Calculations on B2 TiRu with r2SCAN yield a DOS near EF (about ±0.2 eV) of 0.222 states/eV per atom and a mean Fermi speed of 7.463 10⁵ m/s.
Calculations on MgVN₂ (magnesium vanadium nitride) in R3̄m, no. 166 with PBEsol yield a DOS near EF (about ±0.2 eV) of 0.592 states/eV per atom, a mean Fermi speed of 2.919 10⁵ m/s, a polycrystalline shear modulus in the Voigt-Reuss-Hill approximation of 170.9 GPa, a VRH-averaged elastic modulus E of 413.5 GPa, a single-crystal elastic constant C11 of 489.6 GPa and a single-crystal elastic constant C12 of 109.1 GPa.